Calculated properties

SnS in R3m was studied in r2SCAN+rVV10, where its conduction-band density-of-states effective mass equals 1.1 m₀, its N$_{C}$ (300 K) equals 2.7e+19 per cm³, its energy separation between the two lowest conduction bands equals 1.15 eV, its hole mass equals 0.17 m₀, its hole DOS effective mass equals 0.99 m₀ and its valence-band effective DOS at room temperature equals 2.5e+19 per cm³. When SnS (orthorhombic, Pnma) is measured, the hole mass is 0.95 m_e (density-of-states).